Computed values

Formula & Theory & Remark & Formation energy relative to Ti(s), HCl(g), NH3(g) and H2(g) [eV] \\
\hline
TiNCl* on N/Ti-terminated TiN(100) & r²SCAN+rVV10//rev-vdW-DF2 & the same calculation in rev-vdW-DF2 missed its lab check & -2.05 \\